MgP$_2$O$_6$ (#15) by r2SCAN shifted to the HSE06 gap → direct-transition absorption onset at α = 1 × 10⁴ cm⁻¹ 8.26 eV, calculated E$_{onset}$ − E$_g$ 0.37 eV, direct-transition absorption onset at α = 10 × 10⁴ cm⁻¹ 9.50 eV, absorption coefficient at 589 nm from direct transitions 0.00 per μm, η$_{max}$ of an ideal 0.5 μm thick solar cell (direct transitions only) 0.0 %
CaCoOS (#186) by r2SCAN shifted to the HSE06 gap → direct-transition absorption onset at α = 1 × 10⁴ cm⁻¹ 3.37 eV, calculated E$_{onset}$ − E$_g$ 0.04 eV, direct-transition absorption onset at α = 10 × 10⁴ cm⁻¹ 3.59 eV, absorption coefficient at 589 nm from direct transitions 0.00 per μm, η$_{max}$ of an ideal 0.5 μm thick solar cell (direct transitions only) 1.9 %